First-principles data

r²SCAN ΔSCF on r²SCAN+rVV10 geometries predicts that a surface Hf atom (bonded to 6 O; 1.5 Å below the adsorbate-free surface's top heavy atom) beside reacted Zr(NMe2)4 (turned into C8H26N4Zr (with H2 from the slab, on O)) on hydroxylated monoclinic HfO$_{2}$(001) surface (7.6 bridging OH/nm²) (surface concentration Γ = 0.95 nm⁻²) (remark: its lab check passed, but had no case like this; other products may be lower; less sure for a transition metal in a compound) has a XPS chemical shift of Hf 4f7/2 from the substrate component of -0.33 eV, an initial-state contribution to the Hf 4f7/2 core-level shift relative to the substrate peak of -0.43 eV and a final-state relaxation term in BE(Hf 4f7/2) − BE(substrate Hf 4f7/2) of 0.10 eV.